DFT-PBEsol gives WMo2C3 (space group #8) a formation enthalpy of -0.2 eV per atom.
DFT-PBEsol predicts that BaSrIr4Ge4 (space group #65) has an elastic-constant Debye temperature TD of 297.4 K.
DFT-HSE06 gives HfCdZn (space group P4/nmm) a DOS near EF (about ±0.2 eV) of 0.399 states/eV per atom.
DFT-PBEsol predicts that CsTlO2 (space group #166) (remark: doubtful) has a direction-averaged optical dielectric constant of 5.689 and a directionally averaged long-wavelength refractive index of 2.385.
WC predicts that TiMo2Cr (space group P4/mmm) has a DOS near EF (about ±0.2 eV) of 0.769 states/eV per atom and a Fermi-surface average of vF of 5.172 10⁵ m/s.
r²SCAN+D4 gives Cs2LiTlCl6 (space group Fm-3m) a theoretical smallest valence-to-conduction band gap at the same k-point of 2.051 eV.
DFT-PBEsol predicts that Ga3Al2N4As (space group R3m) (remark: without LO-TO splitting) has a highest optical phonon frequency at Γ of 786 cm-1.
HSEsol predicts that Si2SnGe (space group Cc) (-2% uniaxial strain along [001]) has a theoretical smallest valence-to-conduction band gap at the same k-point of 0.800 eV, a strain energy of 3.983 meV atom⁻¹ and an applied uniaxial stress (σ > 0 for tension) of -2.715 GPa.
CAM-B3LYP predicts that BaBeGeO4 (space group #8) (on the lattice of BaBeSiO4) has a theoretical band-gap energy of 9.1 eV.
DFT-r2SCAN gives AuPd3In2 (space group Amm2) a DOS near EF (about ±0.2 eV) of 0.302 states/eV per atom, an unscreened plasma energy averaged over polarisation directions of 5.875 eV and an orientation-averaged ρλ product of 13.11 10⁻¹⁶ Ω m².
DFT-r2SCAN gives SrCdIn (space group C2/m) a formation enthalpy of -0.5 eV per atom.
DFT (LDA) gives BaCaHf2O6 (space group #44) (remark: doubtful: it includes the strain energy of another functional's geometry) a formation enthalpy of -3.8 eV per atom.